Within HISS, O vacancy near the amorphous La2O3/amorphous SiO2 interface (a-La2O3 side of interface 1, d = 3.1 Å) (remark: one site in one model; a lower structure may be missing; the same calculation in HSE06 missed its lab check) is found to have a transition level above valence band of amorphous La2O3 (+2/+1) of 4.29 eV.
O vacancy near the amorphous La2O3/amorphous HfO2 interface (layer: amorphous La2O3, distance from interface 1: 2.3 Å, bonded atoms: 4 La) was studied in r2SCAN (remark: one site in one model; one charge is only metastable; the glass itself may hold the carrier; a lower electronic state wasn't relaxed; not converged with the cell's size; the same calculation in HSE06 missed its lab check), where its transition level above valence band of amorphous La2O3 (-1/-2) equals 3.84 eV.